First-principles data

Crystal  Symmetry  Case  Method  Remark  Result
Ho2Sn2O7  Fd-3m  -  r2SCAN+rVV10  -  cell volume per atom 13 Å³ per atom
Ag$_{31}$SbO$_{16}$N$_{16}$S$_8$  P1  -  r2SCANh  -  net magnetic moment μ 0.0 μB per atom
Y$_7$Ga$_{16}$Sb  Amm2  -  r²SCAN  -  ρ$_{calc}$ 6.09 g/cc; decomposition energy (negative if stable) 76 meV/atom; cohesive energy (E$_{coh}$) 3.83 eV atom⁻¹; DOS at the Fermi level 0.40 per eV per atom
HfSb$_2$O$_7$  C2/c  -  r²SCAN  -  elastic shear modulus 94 GPa; elastic modulus (E) 238 GPa
KAgMgSiO$_4$  Pc  -  r²SCAN  -  cell volume per atom 14 Å³ per atom
Sc$_3$HfN$_3$  Pm$\bar{3}$m  -  r²SCAN  -  formation energy -1.8 eV atom⁻¹
W3Pt2C2  P63/mmc  -  r²SCAN  -  cell volume per atom 13 Å³ per atom
Li$_4$GeSiO$_6$  Pmn2$_1$  -  evGW0 from r2SCAN  -  E$_g$^dir (evGW₀) 8.51 eV
Ca3PbSn4O12  Pm  -  r²SCAN  -  formation energy -2.3 eV atom⁻¹
AcGa2  P6/mmm  -  r2SCAN+rVV10  -  cell volume per atom 26 Å³ per atom
Pd4P5S3  P21  -  r²SCAN  -  ρ$_{calc}$ 5.32 g/cc; decomposition energy (negative if stable) 78 meV/atom; cohesive energy (E$_{coh}$) 3.95 eV atom⁻¹; DOS at the Fermi level 0.28 per eV per atom
ordered W$_{0.5}$Mo$_{0.5}$Si$_2$  P4/mmm  -  r²SCAN  -  net magnetic moment μ 0.0 μB per atom
Ti$_4$Fe$_7$Si  P$\bar{3}$m1  -  r²SCAN  -  ρ$_{calc}$ 6.42 g/cc; decomposition energy (negative if stable) 18 meV/atom; cohesive energy (E$_{coh}$) 5.00 eV atom⁻¹; DOS at the Fermi level 0.56 per eV per atom
Ta$_7$S$_{12}$  C2/m  -  r2SCAN+rVV10  -  barrier height for layer gliding 2.21 meV/Å²; barrier height for layer gliding (at the higher-barrier gap where there are two) 2.21 meV/Å²
SrTi(BO3)2  R-3  (01-12) surface  r2SCAN+rVV10  -  γ$_{surf}$ 0.9 J/m^2
Ba3Ge2Si2Se  Pnma  -  r²SCAN  -  ρ$_{calc}$ 4.46 g/cc; decomposition energy (negative if stable) 15 meV/atom; cohesive energy (E$_{coh}$) 4.20 eV atom⁻¹
ThPd5Cd2  P4/mmm  (001) surface  RPBE  -  γ$_{surf}$ 0.9 J/m^2
Cu$_{24}$AsSe$_9$S$_2$  P1  -  r²SCAN  -  cell volume per atom 16 Å³ per atom
Cs$_2$NaAlAs$_2$  Ibam  -  r2SCAN+rVV10  -  cell volume per atom 30 Å³ per atom
PrPa$_2$O$_6$  P$\bar{3}$m1  -  r²SCAN  4f moments left out  highest magnetic moment on any atom 0.37 μB; volume magnetization μ$_{0M}$ 0.00 T; magnitude of the spin polarization at the Fermi level 0.00 %; magnetic energy difference ΔE = E$_{other}$ − E$_{FM}$ (lowest-energy other order) -22 meV per magnetic atom
Cs$_2$TiO$_3$  Cmcm  -  HSE  -  formation energy -2.5 eV atom⁻¹
Hf$_2$OsTl  P4/mmm  (001) facet  r²SCAN  -  γ$_{surf}$ 1.4 J/m^2
TlIn4Al6IrO18  P312  -  r2SCANh  -  cell volume per atom 11 Å³ per atom
La$_3$InHf$_5$Se$_3$S$_{10}$  Fmm2  -  r²SCAN  -  cell volume per atom 24 Å³ per atom